First-principles data

## BaPdPtSn (space group R3m, rhombohedral)
DFT (r2SCAN) results
mean Bader charge on barium atoms: 1.33 e
mean Bader charge on palladium atoms: -0.61 e
mean Bader charge on platinum atoms: -1.09 e
mean Bader charge on tin atoms: 0.37 e

## KNaPt(CN)₄·3H₂O (space group Cc, monoclinic)
r²SCAN+rVV10 results
mean Bader charge on hydrogen atoms: 0.62 e

## MgCrO4·5H2O (space group P-1)
r²SCAN+rVV10 results
mean Bader charge on magnesium atoms: 1.78 e
mean Bader charge on chromium atoms: 2.20 e
mean Bader charge on oxygen atoms: -1.15 e
mean Bader charge on hydrogen atoms: 0.63 e

## AgZnSb (space group C2/m, monoclinic)
DFT (r2SCAN) results
mean Bader charge on silver atoms: -0.01 e
mean Bader charge on zinc atoms: 0.34 e
mean Bader charge on antimony atoms: -0.33 e

## TiNi₄Si₂ (space group P4₂/mnm, tetragonal)
DFT (r2SCAN) results
mean Bader charge on titanium atoms: 1.49 e
mean Bader charge on nickel atoms: -0.43 e
mean Bader charge on silicon atoms: 0.11 e

## YPtP (space group P63/mmc)
DFT (r2SCAN) results
mean Bader charge on yttrium atoms: 1.86 e
mean Bader charge on platinum atoms: -1.16 e
mean Bader charge on phosphorus atoms: -0.71 e

## Zr2Zn3Al (space group Fmmm)
DFT (r2SCAN) results
mean Bader charge on zirconium atoms: 1.31 e
mean Bader charge on zinc atoms: -0.95 e
mean Bader charge on aluminum atoms: 0.25 e

## Cs2InCrF6 (space group Fm-3m)
r²SCAN+U results
mean Bader charge on cesium atoms: 0.91 e
mean Bader charge on indium atoms: 0.98 e
mean Bader charge on chromium atoms: 2.03 e
mean Bader charge on fluorine atoms: -0.80 e

## HfIr₇ (space group Fm3̄m, cubic)
DFT (r2SCAN) results
mean Bader charge on hafnium atoms: 1.88 e
mean Bader charge on iridium atoms: -0.27 e

## ScMnCoSi₂ (space group I4̄m2, tetragonal)
DFT (r2SCAN) results
mean Bader charge on scandium atoms: 1.60 e
mean Bader charge on manganese atoms: 0.29 e
mean Bader charge on cobalt atoms: -0.47 e
mean Bader charge on silicon atoms: -0.71 e

## BiInSn₂Te₄ (space group I4̄m2, tetragonal)
r²SCAN+rVV10 results
mean Bader charge on bismuth atoms: 0.59 e
mean Bader charge on indium atoms: 0.61 e
mean Bader charge on tin atoms: 0.67 e
mean Bader charge on tellurium atoms: -0.63 e

## CaScIn (space group P6₃/mmc, hexagonal)
DFT (r2SCAN) results
mean Bader charge on calcium atoms: 1.25 e
mean Bader charge on scandium atoms: 1.25 e
mean Bader charge on indium atoms: -2.50 e

## TeS₂ (space group R3̄m, rhombohedral)
r²SCAN+rVV10 results
mean Bader charge on tellurium atoms: 1.24 e
mean Bader charge on sulfur atoms: -0.62 e

## InTe₂ (space group Cmcm, orthorhombic)
r²SCAN+rVV10 results
mean Bader charge on indium atoms: 0.87 e
mean Bader charge on tellurium atoms: -0.44 e

## K2SO4 (space group Pnma)
DFT (r2SCAN) results
mean Bader charge on potassium atoms: 0.89 e
mean Bader charge on sulfur atoms: 4.05 e
mean Bader charge on oxygen atoms: -1.45 e

## MgHf₂Pt₃ (space group Imma, orthorhombic)
DFT (r2SCAN) results
mean Bader charge on magnesium atoms: 1.61 e
mean Bader charge on hafnium atoms: 1.89 e
mean Bader charge on platinum atoms: -1.80 e

## La₂CuSe₄ (space group P2₁/m, monoclinic)
r²SCAN+rVV10 results
mean Bader charge on lanthanum atoms: 1.83 e
mean Bader charge on copper atoms: 0.34 e
mean Bader charge on selenium atoms: -1.00 e

## Pt₂ZnIn (space group P4/mmm, tetragonal)
DFT (r2SCAN) results
mean Bader charge on platinum atoms: -0.77 e
mean Bader charge on zinc atoms: 0.67 e
mean Bader charge on indium atoms: 0.86 e

## body-centered tetragonal Pa
DFT (r2SCAN) results
mean Bader charge on protactinium atoms: 0.00 e

## Ca₂IrCuAl₄ (space group Amm2, orthorhombic)
DFT (r2SCAN) results
mean Bader charge on calcium atoms: 1.36 e
mean Bader charge on iridium atoms: -4.24 e
mean Bader charge on copper atoms: -2.51 e
mean Bader charge on aluminum atoms: 1.01 e

## CaRhCu (space group Imma, orthorhombic)
DFT (r2SCAN) results
mean Bader charge on calcium atoms: 1.31 e
mean Bader charge on rhodium atoms: -0.99 e
mean Bader charge on copper atoms: -0.32 e

## Y₃Ga (space group Immm, orthorhombic)
DFT (r2SCAN) results
mean Bader charge on gallium atoms: -2.17 e

## YRuSn (space group P4/nmm, tetragonal)
DFT (r2SCAN) results
mean Bader charge on yttrium atoms: 1.64 e
mean Bader charge on ruthenium atoms: -1.04 e
mean Bader charge on tin atoms: -0.60 e

## La2NiSi (space group R3m)
DFT (r2SCAN) results
mean Bader charge on lanthanum atoms: 0.98 e
mean Bader charge on nickel atoms: -0.93 e
mean Bader charge on silicon atoms: -1.01 e